First-principles data

We ran DFT (PBEsol) on α-F2Pb and found that its transverse sound velocity vt of the polycrystalline aggregate is 1.345 km/s and its Debye temperature ΘD from the average sound velocity is 180.0 K. In experiments on F2Pb (fluorite, Fm-3m), the transverse speed of sound is 1.717 km/s (single crystal, 300 K, Hill average of single-crystal constants, ultrasonic pulse) and the Debye temperature is 221.2 K (300 K, from elastic constants, from room-temperature elastic constants, Hill average, ultrasonic pulse). We ran SevenNet-0 (machine-learned potential) on AgCu2Pd3 (P-3m1, #164) and found that its transverse sound velocity vt of the polycrystalline aggregate is 1.414 km/s and its Debye temperature ΘD from the average sound velocity is 194.7 K. When AuI2Rb3 (Immm, #71) is calculated with DFT (PBEsol), the transverse sound velocity vt of the polycrystalline aggregate is 1.103 km/s and the Debye temperature ΘD from the average sound velocity is 102.3 K. When TiV2CN2 (P3m1) is calculated with DFT (PBEsol), the transverse sound velocity vt of the polycrystalline aggregate is 5.654 km/s and the Debye temperature ΘD from the average sound velocity is 898.9 K. We ran DFT (r2SCAN) on ordered AlP0.25As0.75 (P-4m2, #115) and found that its transverse sound velocity vt of the polycrystalline aggregate is 3.716 km/s and its Debye temperature ΘD from the average sound velocity is 437.0 K. When BCFe2Y2 (Imma, #74) is calculated with PET-OMat-S (machine-learned potential), the transverse sound velocity vt of the polycrystalline aggregate is 3.318 km/s and the Debye temperature ΘD from the average sound velocity is 436.8 K. When AlB8Sc3 (P6/mmm, #191) is calculated with DFT (r2SCAN), the transverse sound velocity vt of the polycrystalline aggregate is 7.205 km/s and the Debye temperature ΘD from the average sound velocity is 1107 K. When Al2NbRu6Ti3 (C2/m, #12) is calculated with PET-OMat-S (machine-learned potential), the transverse sound velocity vt of the polycrystalline aggregate is 3.490 km/s and the Debye temperature ΘD from the average sound velocity is 474.6 K. We ran DFT (PBEsol) on GaGeKS3Se (P1, #1) and found that its transverse sound velocity vt of the polycrystalline aggregate is 1.712 km/s and its Debye temperature ΘD from the average sound velocity is 189.6 K. When TiIrPtCo (Pmmm) is calculated with DFT (PBEsol), the transverse sound velocity vt of the polycrystalline aggregate is 3.308 km/s and the Debye temperature ΘD from the average sound velocity is 461.3 K. We ran PET-OMat-S (machine-learned potential) on CdHgMgSe4Zn (I-4, #82) and found that its transverse sound velocity vt of the polycrystalline aggregate is 1.818 km/s and its Debye temperature ΘD from the average sound velocity is 200.6 K. We ran hybrid DFT (HSE06) on NiO2Zn (Pmmm, #47) and found that its transverse sound velocity vt of the polycrystalline aggregate is 3.682 km/s and its Debye temperature ΘD from the average sound velocity is 579.5 K. When AlAs4GaInV (Pm, #6) is calculated with MACE-MPA-0 (machine-learned potential), the transverse sound velocity vt of the polycrystalline aggregate is 2.103 km/s and the Debye temperature ΘD from the average sound velocity is 240.3 K. When MoN3Ti2Zr6 (C2/m, #12) is calculated with PET-OMat-S (machine-learned potential), the transverse sound velocity vt of the polycrystalline aggregate is 2.940 km/s and the Debye temperature ΘD from the average sound velocity is 382.2 K. When RuTi3 (Immm, #71) is calculated with DFT (PBEsol), the transverse sound velocity vt of the polycrystalline aggregate is 3.417 km/s and the Debye temperature ΘD from the average sound velocity is 457.9 K. We ran PET-MAD-S 1.6 (machine-learned potential) on Br2I2InPbTl (Cm, #8) and found that its transverse sound velocity vt of the polycrystalline aggregate is 0.993 km/s and its Debye temperature ΘD from the average sound velocity is 97.63 K. When MgO4S4Zn7 (Cm, #8) is calculated with SevenNet-l3i5 (machine-learned potential), the transverse sound velocity vt of the polycrystalline aggregate is 2.617 km/s and the Debye temperature ΘD from the average sound velocity is 347.6 K. We ran hybrid DFT (HSE06) on CoGe4 (Ccce, #68) and found that its transverse sound velocity vt of the polycrystalline aggregate is 3.227 km/s and its Debye temperature ΘD from the average sound velocity is 419.6 K. When Ge2LaMn2N (Cmmm, #65) is calculated with DFT (r2SCAN), the transverse sound velocity vt of the polycrystalline aggregate is 3.051 km/s and the Debye temperature ΘD from the average sound velocity is 398.5 K. We ran PET-OMat-S+D3(BJ) (machine-learned potential) on Cd5HgS4Se2 (C2, #5) and found that its transverse sound velocity vt of the polycrystalline aggregate is 1.685 km/s and its Debye temperature ΘD from the average sound velocity is 196.0 K. When GaInLu2N4 (Amm2, #38) is calculated with HSE12s+SOC, the transverse sound velocity vt of the polycrystalline aggregate is 2.447 km/s and the Debye temperature ΘD from the average sound velocity is 332.2 K. When ordered ScP0.8As0.2 (Immm, #71) is calculated with DFT (PBEsol), the transverse sound velocity vt of the polycrystalline aggregate is 4.108 km/s and the Debye temperature ΘD from the average sound velocity is 513.4 K. We ran DFT (r2SCAN) on EuInLaZn3 (P3m1, #156) and found that its transverse sound velocity vt of the polycrystalline aggregate is 1.935 km/s and its Debye temperature ΘD from the average sound velocity is 220.4 K. We ran PET-OMat-S (machine-learned potential) on Au6Hg2Pt3Zn (Cmm2, #35) and found that its transverse sound velocity vt of the polycrystalline aggregate is 1.014 km/s and its Debye temperature ΘD from the average sound velocity is 131.7 K.